First-principles data

transition-state theory on ωB97M-V//r2SCAN+rVV10 predicts that WF6 adsorbed on a full inhibitor layer of acetic acid (bound by AcOH + OH* → C2H3O2* + H2O; 3.4 per nm²), less one molecule per cell, on amorphous SiO₂ with 4.1 OH per 100 Å² of surface (at a gas pressure of 10 Pa, in a 1.45 nm² simulation cell) (remark: not checked against measurements; one patch of a glass that a learned potential made; the slab has a lower form; with estimated vibrations) has a log10 of the equilibrium fractional coverage by the intact molecule, ignoring reactions (400 °C) of -9.6.